Calculated properties

We ran r²SCAN on Ba5Si2N6 (space group P212121) and found that its maximum Pockels coefficient r_max is 1.72 pm/V, its (n³r)_max is 24.8 pm/V and its highest n³r normalized by the relative permittivity in the field direction is 1.25 pm/V.

We ran r2SCAN + SOC on p-type conduction in Dion–Jacobson CsNdTa₂O₇ (space group P4/mmm, #123) and found that its thermopower S with 1e+18 carriers/cm³ at 600 K is 764 uV/K, its thermopower S with 1e+19 carriers/cm³ at 600 K is 566 uV/K, its thermopower S with 1e+20 carriers/cm³ at 600 K is 368 uV/K and its thermopower S with 1e+21 carriers/cm³ at 600 K is 179 uV/K.

We ran r²SCAN on trigonal CaBPO₅ (calcium borophosphate) (space group P3₁21, #152) and found that its largest purely electronic Pockels coefficient rel is 0.11 pm/V.

When CHF2KO4S2 (space group P21/c) is calculated with r2SCAN+rVV10 and r2SCAN, the strongest infrared line wavenumber is 1363 cm-1, the integrated IR intensity (strongest peak) is 837 km/mol, the total IR intensity is 4397 km/mol and the ωLO,max is 3189 cm-1.

We ran HSE06 + SOC on p-type conduction in monoclinic SbB₃O₆ (space group C2, #5) and found that its highest power factor normalised by the relaxation time at room temperature is 9.1 ×10¹⁰ W/(m K² s), its highest power factor normalised by the relaxation time at 600 K is 19 ×10¹⁰ W/(m K² s) and its highest power factor normalised by the relaxation time at 900 K is 27 ×10¹⁰ W/(m K² s).

When holes in antifluorite Rb2Se (space group Fm-3m) is calculated with r2SCAN + SOC (remark: The holes are so heavy that they may hop rather than move in bands, which the calculation assumes), the thermopower S with 1e+18 carriers/cm³ at 900 K is 861 uV/K, the thermopower S with 1e+19 carriers/cm³ at 900 K is 663 uV/K, the thermopower S with 1e+20 carriers/cm³ at 900 K is 464 uV/K and the thermopower S with 1e+21 carriers/cm³ at 900 K is 266 uV/K.

When tetragonal BeSiSb₂ (space group I4̄2d, #122) is calculated with r2SCAN + SOC (remark: The undoped crystal's own electrons and holes change the coefficient by 10 μV/K or more up to 10¹⁸ per cm³ at 600 K and up to 10¹⁹ at 900 K, and the second set's often at heavier doping and lower temperature too. Those values hang on the gap, and on giving electrons and holes the same relaxation time. r2SCAN usually makes a gap too narrow. HSE06 gives these bands a gap of 0.73 eV), the undoped Seebeck coefficient at room temperature is 148 uV/K, the undoped Seebeck coefficient at 600 K is 86 uV/K and the undoped Seebeck coefficient at 900 K is 61 uV/K.

When tetragonal Ag₂MgSiTe₄ (space group I4̄2m, #121) is calculated with r2SCAN+rVV10 and r2SCAN, the averaged LO-phonon energy ELO is 29 meV.

When tetragonal AgCrTeF₂ (space group P4/mmm, #123) is calculated with r²SCAN (remark: without LO-TO splitting), the maximum zone-center phonon frequency (no LO-TO splitting) is 472 cm-1.

When p-type conduction in monoclinic Li₃Sc(BO₃)₂ (space group P2₁/c, #14) is calculated with HSE06 + SOC, the thermopower S with 1e+18 carriers/cm³ at 900 K is 827 uV/K, the thermopower S with 1e+19 carriers/cm³ at 900 K is 629 uV/K, the thermopower S with 1e+20 carriers/cm³ at 900 K is 430 uV/K and the thermopower S with 1e+21 carriers/cm³ at 900 K is 233 uV/K.

When VMoO2 (space group Pc) is calculated with r2SCAN+U, the vibrational Helmholtz free energy at 50 K is 62 meV atom⁻¹, the vibrational Helmholtz free energy at 100 K is 60 meV atom⁻¹, the vibrational Helmholtz free energy at 200 K is 51 meV atom⁻¹, the vibrational Helmholtz free energy at 298 K is 34 meV atom⁻¹, the vibrational Helmholtz free energy at 600 K is -55 meV atom⁻¹ and the vibrational Helmholtz free energy at 1000 K is -229 meV atom⁻¹.

When electrons in the conduction band of K2NiF4-type calcium orthogermanate (space group I4/mmm, #139) is calculated with HSE06 + SOC, the thermopower S with 1e+18 carriers/cm³ at 600 K is -475 uV/K, the thermopower S with 1e+19 carriers/cm³ at 600 K is -281 uV/K and the thermopower S with 1e+20 carriers/cm³ at 600 K is -113 uV/K.

We ran r2SCAN+rVV10 on orthorhombic K-Li-In-Bi compound K₂LiInBi₂ (space group Ibam, #72) (remark: without LO-TO splitting) and found that its maximum zone-center phonon frequency (no LO-TO splitting) is 286 cm-1.

When orthorhombic In₃SbO₇ (space group Cmcm, #63) is calculated with r²SCAN, the formation energy is -1.73 eV/atom.

We ran r2SCAN+rVV10 on monoclinic Ag₂CdSiTe₃S (space group Cm, #8) (calculated at 300 K) and found that its lattice thermal conductivity along the a axis within a single 100 nm grain is 0.47 W/(m·K), its b-axis lattice thermal conductivity of a single 100 nm grain is 0.46 W/(m·K) and its κL along c in a single 100 nm grain is 0.43 W/(m·K).

We ran r²SCAN on half-Heusler TiRhSb (space group F-43m) and found that its average phonon frequency of the Ti atoms is 228 cm-1, its average phonon frequency of the Rh atoms is 172 cm-1 and its average phonon frequency of the Sb atoms is 156 cm-1.